Computed values

We ran HSE06 on r2SCAN geometries on an O atom (bonded to 1 In and 2 Ga; 3.87 Å from the defect) at an O vacancy holding one H (charge +1; as H on metal; the missing O was bonded to 3 In; nearest metals In at 2.0 Å, In at 2.1 Å, In at 2.5 Å, Ga at 3.2 Å and In at 3.5 Å) in amorphous In-Ga oxide (In:Ga = 1:1) (remark: such values missed their lab check; a learned potential made the glass) and found that its quadrupole coupling C_Q of ¹⁷O is 4.39 MHz.